Computed values

Compound, Symmetry, System, Functional, Remark, Result
FeYGe₂, R3̄m, "(112̄0) facet, film 6.0 angstroms in thickness", r2SCAN, not the ground state; doubtful, E_vac − E_F 3.88 eV
TiHf₃Se₄Te₄, P3m1, "neutral hafnium on the tellurium site (Hf_Te) (site 4 of 4), 36-atom supercell", LDA, -, electronic DOS in a window of about ±0.4 eV centered on the Fermi energy 0.501 states/eV per atom